Calculated properties

vdW-DF predicts that the Hg_Cu defect in Bi3CuHf2 (P-4m2, tetragonal) (1 out of 4) (remark: doubtful: it includes the strain energy of another functional's geometry) has a substitution energy of -0.24 eV. r2SCAN+D4+SOC predicts that the Bi_Se defect in ordered Mg0.25Cd0.75Se (P-43m, cubic) (1 out of 16) (remark: doubtful: it includes the strain energy of another functional's geometry) has a substitution energy of 3.09 eV. DFT-PBEsol predicts that the Hf_V defect in Cr3IrV4 (P4/mmm, tetragonal) (1 out of 16) has a substitution energy of 0.87 eV. DFT-PBEsol predicts that the Ta_Sc defect (site 1 of 2) in C2InSc4Sn (P-6m2, hexagonal) (1 out of 16) (remark: doubtful) has a substitution energy of -0.12 eV. vdW-DF2 predicts that the Co_Os defect in Br4OsY4 (C2/c, monoclinic) (1 out of 4) (remark: doubtful: it includes the strain energy of another functional's geometry) has a substitution energy of 1.28 eV. OFR2 predicts that the As_Te defect in stannite-type CdCu2GeTe4 (1 out of 16) (remark: doubtful: it includes the strain energy of another functional's geometry) has a substitution energy of 0.54 eV. SCAN+rVV10 gives the Cl_C defect (site 4 of 4) in C3Ta2Ti (P-3m1, trigonal) (1 out of 24) (remark: doubtful: it includes the strain energy of another functional's geometry) a substitution energy of 2.75 eV. MACE-MPA-0 (machine-learned potential) predicts that the Br_O defect (site 5 of 5) in BaO3Ti (C2221, orthorhombic) (1 out of 18) has a substitution energy of 3.74 eV. hybrid DFT (HSE06) gives F substituting for C (site 1 of 3) in Ti3MoC3N (R3m) (1 in 12) a substitution energy of -2.29 eV. DFT (r2SCAN) predicts that the Y_Ba defect (18-fold site) in Ba3Ga5 (P63/mmc, hexagonal) (1 out of 12) has a substitution energy of 1.24 eV. r2SCAN+rVV10 predicts that the F_O defect (site 1 of 4) in K2O2Pb (P-1, triclinic) (1 out of 16) (remark: doubtful: it includes the strain energy of another functional's geometry) has a substitution energy of -1.20 eV. DFT-PBEsol predicts that the Co_Ta defect in cubic Laves phase Cr2Ta (1 out of 8) has a substitution energy of 1.65 eV. DFT-PBEsol predicts that Ba substituting for Sr in SrPd2Al (R-3m) (1 in 8) has a substitution energy of 0.15 eV. DFT (r2SCAN) predicts that the Sb_Ge defect in Au3BaGe (C2/m, monoclinic) (1 out of 6) has a substitution energy of 0.12 eV. DFT-PBEsol gives Zn substituting for Fe (site 4 of 5) in Fe5Co3B4 (Cm) (1 in 15) a substitution energy of 1.08 eV. PET-OMat-S (machine-learned potential) gives the Zr_Sc defect in GePt5Sc2 (Pbam, orthorhombic) (1 out of 8) a substitution energy of 0.65 eV.